DFT results

crystal; symmetry; functional; result
C16H12I2; R-3m; r2SCAN+SOC; "valence spin splitting 0.00 meV; valence spin splitting coefficient α 0.00 eV Å; conduction spin splitting 0.00 meV; conduction spin splitting coefficient α 0.00 eV Å"
Tl2InGaCl6; R-3, No. 148; r2SCAN+SOC; "valence spin splitting 0.00 meV; valence spin splitting coefficient α 0.00 eV Å; conduction spin splitting 0.00 meV; conduction spin splitting coefficient α 0.00 eV Å"
Rb4Tc6S13; C2/c, No. 15; r2SCAN+SOC; "valence spin splitting 0.00 meV; valence spin splitting coefficient α 0.00 eV Å; conduction spin splitting 0.00 meV; conduction spin splitting coefficient α 0.00 eV Å"
Cs2RbAsCl6; Fm-3m, No. 225; r2SCAN+SOC; "valence spin splitting 0.00 meV; valence spin splitting coefficient α 0.00 eV Å; conduction spin splitting 0.00 meV; conduction spin splitting coefficient α 0.00 eV Å"
zircon-type scandium orthovanadate; -; r2SCAN+SOC; "valence spin splitting 0.00 meV; valence spin splitting coefficient α 0.00 eV Å; conduction spin splitting 0.00 meV; conduction spin splitting coefficient α 0.00 eV Å"
SrCaAuSb; F-43m, No. 216; r2SCAN+SOC; "valence spin splitting 10 meV; valence spin splitting coefficient α 0.75 eV Å; conduction spin splitting 37 meV; conduction spin splitting coefficient α 1.4 eV Å"
C12H12BiCl3N2; P-1, No. 2; r2SCAN+SOC; "valence spin splitting 0.00 meV; valence spin splitting coefficient α 0.00 eV Å; conduction spin splitting 0.00 meV; conduction spin splitting coefficient α 0.00 eV Å"
C11H16O2; P21, No. 4; r2SCAN+SOC; "valence spin splitting 1 meV; conduction spin splitting 0.00 meV"
K2TaNbO6; P4mm; r2SCAN+SOC; "valence spin splitting 0.00 meV; conduction spin splitting 0.00 meV"
Ag2BiScS4; P2/m, No. 10; r2SCAN+SOC; "valence spin splitting 0.00 meV; valence spin splitting coefficient α 0.00 eV Å; conduction spin splitting 0.00 meV; conduction spin splitting coefficient α 0.00 eV Å"
LuY15O24; C2, No. 5; r2SCAN+SOC; "valence spin splitting 35 meV; conduction spin splitting 0.00 meV"
Na2BiGaBr6; R3; r2SCAN+SOC; "valence spin splitting 12 meV; valence spin splitting coefficient α 0.30 eV Å; conduction spin splitting 99 meV; conduction spin splitting coefficient α 0.75 eV Å"
Tl2AgCaCl5; Cmc21, No. 36; r2SCAN+SOC; "valence spin splitting 88 meV; valence spin splitting coefficient α 0.61 eV Å; conduction spin splitting 24 meV"
Cs2CaCuBr5; Cmc21, No. 36; r2SCAN+SOC; "valence spin splitting 0.00 meV; valence spin splitting coefficient α 0.09 eV Å; conduction spin splitting 0.00 meV"
Rb2SnTe3O12; R-3m; r2SCAN+SOC; "valence spin splitting 0.00 meV; valence spin splitting coefficient α 0.00 eV Å; conduction spin splitting 0.00 meV; conduction spin splitting coefficient α 0.00 eV Å"
C32H30N10O4S2; P-1; r2SCAN+SOC; "valence spin splitting 0.00 meV; valence spin splitting coefficient α 0.00 eV Å; conduction spin splitting 0.00 meV; conduction spin splitting coefficient α 0.00 eV Å"